Calculated properties

rhombohedral calcium cyanamide (011̄2)/hexagonal boron nitride (0001) by r2SCAN+rVV10 with HSE06 band edges => ΔE_v (CaCN₂ relative to BN) 1.49 eV, ΔE_c (CaCN₂ relative to BN) 0.830 eV